Calculated properties

Task: estimate the r2SCAN+rVV10 result for Ba2Sn (Pnma, orthorhombic).
Answer: net magnetic moment μ 0.00 μB/atom

Q: What does r2SCAN meta-GGA give for SrYSi2 (Amm2, orthorhombic)?
A: The net magnetic moment μ is 0.07 μB/atom.

Q: What does r2SCAN meta-GGA give for tetragonal YNbO4 (I4_1/a, tetragonal)?
A: The net magnetic moment μ is 0.00 μB/atom.

Q: What does r2SCAN meta-GGA give for Ba6AuInN2 (P-6m2)?
A: The net magnetic moment μ is 0.00 μB/atom.

Task: estimate the HSE06 hybrid DFT result for delafossite LaCuO2 (R-3m).
Answer: net magnetic moment μ 0.00 μB/atom

Task: estimate the r2SCAN meta-GGA result for Ba2HgSi (Fm-3m, cubic).
Answer: net magnetic moment μ 0.00 μB/atom

Q: What does r2SCAN meta-GGA give for Cr2S3 (R-3c, rhombohedral)?
A: The net magnetic moment μ is 1.20 μB/atom.

Task: estimate the DFT (PBEsol) result for AgB2 (P-6m2, hexagonal).
Answer: net magnetic moment μ 0.00 μB/atom

Task: estimate the r2SCAN meta-GGA result for tetragonal SrTiO3 (I4/mcm, tetragonal).
Answer: net magnetic moment μ 0.00 μB/atom

Task: estimate the r2SCAN meta-GGA result for Zn2VO3(IO4) (Pc, monoclinic).
Answer: net magnetic moment μ 0.00 μB/atom

Q: What does vdW-DF-cx give for CaBeSi2 (Cmcm, orthorhombic)?
A: The net magnetic moment μ is 0.00 μB/atom.

Task: estimate the r2SCAN+D3 result for Ar3Hg (P63/mmc).
Answer: net magnetic moment μ 0.00 μB/atom

Task: estimate the r2SCAN+rVV10 result for Rb2(NO2)Cl (Amm2).
Answer: net magnetic moment μ 0.00 μB/atom

Q: What does r2SCAN+rVV10 give for YNiSb2 (P4/nmm, tetragonal)?
A: The net magnetic moment μ is 0.00 μB/atom.

Q: What does DFT (PBE) give for Li5Hg2Bi5 (P4mm, tetragonal)?
A: The net magnetic moment μ is 0.00 μB/atom.

Q: What does r2SCAN meta-GGA give for CaMgCd (Pnma, orthorhombic)?
A: The net magnetic moment μ is 0.00 μB/atom.

Task: estimate the HSE06+D3 result for Sn2SeS (Pmn2_1, orthorhombic).
Answer: net magnetic moment μ 0.00 μB/atom

Task: estimate the DFT-LDA result for Cd5(BO3)3Br (Cm, monoclinic).
Answer: net magnetic moment μ 0.00 μB/atom

Task: estimate the DFT (PBEsol) result for LaCuO3 (R-3c).
Answer: net magnetic moment μ 0.00 μB/atom

Task: estimate the r2SCANh result for SrGeS2 (P21/c).
Answer: net magnetic moment μ 0.00 μB/atom

Q: What does r2SCAN meta-GGA give for Zr2CS (R-3m)?
A: The net magnetic moment μ is 0.00 μB/atom.

Q: What does r2SCAN meta-GGA give for Zn2VN3 (Cmc21)?
A: The net magnetic moment μ is 0.00 μB/atom.

Task: estimate the r2SCAN meta-GGA result for YbAu2In (Fm-3m, cubic).
Answer: net magnetic moment μ 0.00 μB/atom

Q: What does r2SCAN+D4 give for CuNbCl6 (P3, trigonal)?
A: The net magnetic moment μ is 0.00 μB/atom.

Task: estimate the r2SCAN meta-GGA result for Ba3AgS3Cl (R3m, rhombohedral).
Answer: net magnetic moment μ 0.00 μB/atom

Task: estimate the r2SCAN meta-GGA result for Cu5WPS8 (P-4m2, tetragonal).
Answer: net magnetic moment μ 0.00 μB/atom

Task: estimate the r2SCAN meta-GGA result for NaLiTa2N4 (R-3m, rhombohedral).
Answer: net magnetic moment μ 0.00 μB/atom

Task: estimate the HSE06 hybrid DFT result for RbInP2Se6 (P312).
Answer: net magnetic moment μ 0.00 μB/atom

Task: estimate the r2SCAN meta-GGA result for Bi(CO3)F (P-6m2, hexagonal).
Answer: net magnetic moment μ 0.00 μB/atom

Q: What does r2SCAN+rVV10 give for ZrMo2O8 (C2/m, monoclinic)?
A: The net magnetic moment μ is 0.00 μB/atom.

Q: What does r2SCAN meta-GGA give for Rb2LiAlF6 (I4/mmm)?
A: The net magnetic moment μ is 0.00 μB/atom.

Task: estimate the DFT (PBEsol) result for Na2InSn (Pmmm, orthorhombic).
Answer: net magnetic moment μ 0.00 μB/atom